Calculated properties

1. GaAlAg2O4 (R-3m, #166), superlattice, 1/1 stacking: r²SCAN+D3(BJ) mean electron effective mass 0.42 m_e
2. AlRbS2 (Ama2, #40): r²SCAN mean electron effective mass 0.39 m_e
3. Cd2MgCaSrBaSb2As2 (Cm, #8), superlattice, 1/1 stacking: HLE16 mean electron effective mass 0.40 m_e
4. CuKC2 (P4_2/mmc, #131): mBJ mean electron effective mass 0.48 m_e
5. chalcopyrite MgSiAs2: PBEsol+D3(BJ) mean electron effective mass 0.34 m_e
6. ZnCdCa2S4 (Pmm2, #25): r²SCAN mean electron effective mass 0.27 m_e
7. Pd2Lu2Li2SiGe (R3m, #160), superlattice, 2/2 stacking: HSE mean electron effective mass 0.31 m_e
8. Si4N4SO (Cm, #8): r²SCAN mean electron effective mass 0.76 m_e